Computed values

When an In atom (bonded to 5 O at 2.05 to 2.20 Å; 5.2 Å into the amorphous In3GaZn2O8 from the interface) in a stack of a-HfO₂/a-In₃GaZn₂O₈ stack is calculated with HSE06 (remark: one small model of the interface), the ground-state intrinsic atomic orbital charge q_IAO of In is 1.22 e.

We ran HSE06 on an In atom (bonded to 5 O at 2.00 to 2.34 Å; 3.4 Å from the defect's centre; 0.6 Å into the amorphous SiO2 from the interface) at an O vacancy (charge +2; 1.3 Å into the amorphous InGaZnO4 from the interface) in a stack of amorphous SiO2 on amorphous InGaZnO4 (remark: one small model of the interface; includes a wider rearrangement of the stack; atoms move off their sites) and found that its ground-state intrinsic atomic orbital charge q_IAO of In is 1.35 e.

When an In atom (bonded to 4 O at 2.05 to 2.17 Å; 5.0 Å into the amorphous InGaZn4O7 from the interface) in a stack of a-Al₂O₃/a-InGaZn₄O₇ stack is calculated with HSE06 (remark: one small model of the interface), the ground-state intrinsic atomic orbital charge q_IAO of In is 1.10 e.